{"compound": "tetragonal BAlPSb", "space_group": "P-4m2, no. 115", "method": "r2SCAN", "enthalpy of formation [eV per atom]": 0.02}
{"compound": "ScAuSn5", "space_group": "P4/mmm", "method": "r2SCAN", "enthalpy of formation [eV per atom]": -0.06}
{"compound": "Mn2SiGe", "space_group": "P21", "method": "HSE06", "remark": "doubtful", "enthalpy of formation [eV per atom]": 0.08}
{"compound": "rhombohedral Ni₂AuSn₄", "space_group": "R-3m, no. 166", "method": "PBEsol", "enthalpy of formation [eV per atom]": -0.28}